Crystal & Space group & System & Functional & Remark & K$_{0}$ [GPa] & experiment \\
\hline
cubic cadmium lutetium nitride (CdLu$_{3}$N) & Pm$\bar{3}$m, #221 & - & MACE-MPA-0 (machine-learned potential) & - & 91 & - \\
trigonal lithium strontium lead arsenide (Li$_{2}$SrPbAs$_{2}$) & P$\bar{3}$m1, #164 & - & PBEsol & - & 46 & - \\
V & Im-3m & started as R-3m & r2SCAN & - & 194 & bulk modulus 160 GPa (bcc) \\
trigonal scandium copper gallium oxide (ScCu$_{3}$Ga$_{2}$O$_{6}$) & P$\bar{3}$m1, #164 & - & PBEsol & - & 158 & - \\
Cs2Ag2SeTe & P4mm & - & SevenNet-0 (machine-learned potential) & - & 22 & - \\
orthorhombic Ca$_{3}$GeS$_{4}$ & Pmm2, #25 & - & LDA & - & 65 & - \\
SrCuSF & P4/nmm & - & r2SCAN & - & 75 & - \\
orthorhombic TaLaN$_{2}$O & Ima2, #46 & - & SevenNet-0 (machine-learned potential) & doubtful & 194 & - \\
RbLiSe & P4/nmm & - & PET-OMAD-S (machine-learned potential) & - & 23 & - \\
tetragonal LaPt$_{5}$Al$_{2}$ intermetallic & I4/mmm, #139 & - & r2SCAN & - & 166 & - \\
trigonal tantalum niobium sulfide (TaNb$_{5}$S$_{6}$) & P$\bar{3}$1m, #162 & - & PET-OMat-S (machine-learned potential) & - & 175 & - \\
tetragonal MgAgCu intermetallic & P4/nmm, #129 & - & PET-MAD-S 1.6 (machine-learned potential) & - & 73 & - \\
tetragonal HfIrAg$_{2}$ intermetallic & P4/mmm, #123 & - & PBEsol & - & 170 & - \\
cubic CrPdNi$_{4}$ intermetallic & F$\bar{4}$3m, #216 & - & PET-OMat-S (machine-learned potential) & not the ground state & 168 & - \\
monoclinic NiAl$_{5}$ intermetallic & C2/m, #12 & - & EAM (force field) & - & 92 & - \\
rhombohedral In$_{7}$As$_{3}$Sb$_{4}$ & R3m, #160 & - & PBEsol & - & 47 & - \\